Calculations on Mo(CO)6 adsorbed on Si(100)-(2×1):Cl with one Cl per dimer atom (A = 1.18 nm² per cell) with r2SCAN+rVV10 yield an adsorption-induced dipole moment per cell, positive if its positive end points away from the surface of 0.00 e Å, a ZPVE contribution to the adsorption energy of 0.01 eV and a harmonic adsorption entropy at 250 °C and 1 bar of -161 J/(mol K).